Simulation summary

HfPt2S6 (P-31m), sheet, 1 layer by PBE+D3(BJ) => average electron effective mass 1.12 m₀
monoclinic Na3LiC2O6 (Cm) by r2SCAN (remark: doubtful: the cell isn't fully relaxed) => average electron effective mass 0.67 m₀
rhombohedral ScAlO3 (R3c) by LDA (remark: doubtful) => average electron effective mass 2.76 m₀
orthorhombic AlInGa4N6 (Cmm2) by r2SCAN => average electron effective mass 0.15 m₀
Zn3Pb2SiCl18, 2D sheet by LDA => average electron effective mass 1.13 m₀
monoclinic Hf2MoWO10 (Pm) by PBE+U => average electron effective mass 2.25 m₀
Sc4InAl3N8 (P2/m) by PBEsol => average electron effective mass 0.25 m₀
triclinic Nb2Br3Cl5 (P1) by PBE+D3(BJ) => average electron effective mass 2.14 m₀
CdI2-type MgI2 (P-3m1), sheet, 1 layer by r²SCAN+D3(BJ) => average electron effective mass 0.39 m₀
orthorhombic BaSrHfTiO6 (Pmmm) by PBE => average electron effective mass 0.68 m₀
trigonal WSSe (P-3m1), 2D sheet, 2-layer by LDA => average electron effective mass 0.55 m₀
monoclinic SnSSe (C2/m) by PBEsol+D3(BJ) (remark: doubtful) => average electron effective mass 0.29 m₀
MgZnSi2As4 (I-4) by PBEsol (remark: doubtful) => average electron effective mass 0.15 m₀
tetragonal Ca2TiSnO6 (P4/mmm) by vdW-DF-C09 (remark: doubtful) => average electron effective mass 1.68 m₀
rhombohedral MgHgSi2S6 (R3) by WC => average electron effective mass 0.42 m₀
monoclinic Rb2Mg8YLuSb8 (C2/m) by PBEsol (remark: doubtful: the gap is so narrow that the bands may be inverted) => average electron effective mass 0.26 m₀
monoclinic Ge4SSe3 (Pm) by LDA (remark: doubtful) => average electron effective mass 0.23 m₀
orthorhombic BaSrSi2N4 (Cmc21) by PBEsol => average electron effective mass 0.43 m₀
monoclinic SnCN2H5I2Br (Pm) by LDA => average electron effective mass 0.27 m₀
trigonal Al2Ga2Te2SeS (P3m1) by r²SCAN+rVV10 => average electron effective mass 0.38 m₀
monoclinic SnGeS2Se2 (Pm) by PBEsol (remark: doubtful: the gap is so narrow that the bands may be inverted) => average electron effective mass 0.38 m₀
Li2TaNbO6 (Amm2) by LDA (remark: doubtful) => average electron effective mass 2.46 m₀
monoclinic AgNaTiO3 (C2/c) by PBEsol => average electron effective mass 0.52 m₀
monoclinic YScNb2O8 (P2) by PBEsol (remark: doubtful) => average electron effective mass 2.14 m₀
Hf2TiSnS8 (Cm) by PBE+D3(BJ) => average electron effective mass 0.52 m₀
monoclinic SnGeSi2O8 (C2) by PBEsol => average electron effective mass 0.60 m₀
InGaAl2Sb4 (I-42m) by PBEsol (remark: doubtful) => average electron effective mass 0.12 m₀
trigonal Mg2CdZnO4 (P3m1) by PBE => average electron effective mass 0.24 m₀
monoclinic SnGeBi4Te8 (C2/m) by r²SCAN+rVV10 => average electron effective mass 0.14 m₀
monoclinic SnPtS2Se2 (Pm), 2D sheet, 2-layer by GLLB-SC (remark: doubtful) => average electron effective mass 0.96 m₀
triclinic In5GaAs2P4 (P1) by r2SCAN => average electron effective mass 0.06 m₀
BaPbSr2Hf4O12 (P4/mmm) by r2SCAN (remark: doubtful) => average electron effective mass 0.85 m₀